Calculations on the reaction (Cp)* → cyclo[CCHCHCHCH]* + H* on Al/Cu-terminated η2-CuAl(001) (axes b < c < a) with optB88-vdW//rev-vdW-DF2 (remark: not checked against measurements) yield a reaction energy (each species adsorbed separately) of 0.00 eV.
Calculations on a hydrogen interstitial next to an indium substitutional on hafnium in monoclinic HfO2 (charge -1, spin 1/2, about C1 symmetry, nucleus: Hf with 7 O at 2.04 to 2.24 Å, 3.54 Å from the atom with the most spin) with r²SCAN on HSE06 geometries (remark: this charge is never the stable one) yield a net spin on the atom (in its Voronoi cell) of 0.013 electrons.
With r²SCAN ΔSCF on r²SCAN+rVV10 geometries, we obtain for a C atom (bonded to 3 H and N; one of 10 alike) of intact adsorbed Ta(NMe2)5 on SiO2 (amorphous, dried, strained and exposed Si, free OH: 1.4/nm²) (surface coverage 0.69 nm⁻²) (remark: its lab check passed, but had no case like this; one small patch, and a learned potential made the glass; the surface is metastable, as it has a lower form; at best metastable, as a reacted form is lower) a core-level C 1s binding energy (from the vacuum level of the adsorbate-free surface, calibrated to one measured line) of 291.71 eV.
Calculations on scandium diffusing by the vacancy mechanism in cubic RuAl [Pm-3m] (occupying the Al lattice site, associated with a missing Al atom) with r2SCAN meta-GGA (remark: a structure wasn't relaxed in its final electronic state; in the lowest pair an atom of Ru has filled the Al vacancy and left its own site empty) yield a Bader charge of Sc (in the lowest state) of 1.50 e, a magnetic moment of Sc (in the lowest state) of 0.01 μB, a relaxation volume (in the lowest state) of 5.0 Å³, a shortest Sc-Ru distance (in the lowest state) of 2.62 Å and a shortest Sc-Al distance (in the lowest state) of 2.96 Å.